Calculated properties

rhombohedral YOF, gold-for-yttrium substitution / r2SCAN (remark: this charge state isn't settled) / Bader charge of the Au atom in charge state +4: 1.50 e / Bader charge of the Au atom in charge state +3: 1.49 e / Bader charge of the Au atom in charge state +1: 1.21 e